Calculated properties

At the r²SCAN level, tetragonal TaZrN (P4/nmm, #129) shows a shear elastic modulus of 111 GPa and a Young's modulus of elasticity of 285 GPa.

According to r²SCAN, tetragonal Fe3B2 (P4/mbm, #127) has a shear elastic modulus of 159 GPa and a Young's modulus of elasticity of 389 GPa.

According to r²SCAN, cubic YLa3O6 (Ia-3, #206) has a shear elastic modulus of 46 GPa and a Young's modulus of elasticity of 123 GPa.

According to r²SCAN, rhombohedral HgMgTe2 (R3m, #160) has a shear elastic modulus of 14 GPa and a Young's modulus of elasticity of 36 GPa.

According to r²SCAN, LaCrO3 (Pnma) has a shear elastic modulus of 98 GPa and a Young's modulus of elasticity of 250 GPa.

At the r²SCAN level, CuAu-ordered AlGaAs2 (P-4m2, #115) shows a shear elastic modulus of 46 GPa and a Young's modulus of elasticity of 115 GPa.

According to r²SCAN, orthorhombic RuCuO4 (Cmmm, #65) has a shear elastic modulus of 88 GPa and a Young's modulus of elasticity of 231 GPa.

At the r²SCAN level, monoclinic HgLi2GeSe2S2 (C2, #5) shows a shear elastic modulus of 18 GPa and a Young's modulus of elasticity of 46 GPa.

According to r2SCAN+U, orthorhombic MnSeO4 (Cmcm, #63) has a shear elastic modulus of 32 GPa and a Young's modulus of elasticity of 82 GPa.

At the r²SCAN level, triclinic PtSi3P2 (P1, #1) shows a shear elastic modulus of 91 GPa and a Young's modulus of elasticity of 223 GPa.

At the r2SCAN+U level, orthorhombic Al2Fe2Bi2O9 (Pbam, #55) shows a shear elastic modulus of 61 GPa and a Young's modulus of elasticity of 151 GPa.

At the r²SCAN level, tetragonal MnCu2SiTe4 (I-42m, #121) shows a shear elastic modulus of 23 GPa and a Young's modulus of elasticity of 60 GPa.